Simulation summary

| compound | theory | remark | D_0 [eV] |
|---|---|---|---|
| gas-phase dissociation As(OMe)2 → As(OMe) + OCH3 | CCSD(T)//ωB97X-D3(BJ) | not checked against measurements | 3.06 |